| compound | theory | remark | result |
|---|---|---|---|
| surface step TiBr4* + AlCl3* → AlBrCl3* + TiBr3* on the aluminum-terminated (110) face of Al3Ti | rev-vdW-DF2 | close to its periodic image, so may depend on the cell's size | Ti-Br bond length in the transition state (breaking bond) 4.48 Å; length of the forming Br-Al bond in the transition state 2.92 Å; magnitude of the TS imaginary frequency with the slab atoms held fixed 31 cm⁻¹; net adsorbate charge at the transition state from Bader analysis -2.66 e; zero-point energy correction to the forward activation energy -0.02 eV |
| Ti(HBr)(NH2)Br* fragmentation step giving Ti(NH2)Br* + HBr* on a TiN(100) slab with an N/Ti mixed termination | rev-vdW-DF2 | freeing the products takes more than this barrier; a reactant or product has no intact minimum | Ti-Br bond length in the transition state (breaking bond) 3.38 Å; magnitude of the TS imaginary frequency with the slab atoms held fixed 28 cm⁻¹; net adsorbate charge at the transition state from Bader analysis -0.15 e; zero-point energy correction to the forward activation energy 0.00 eV |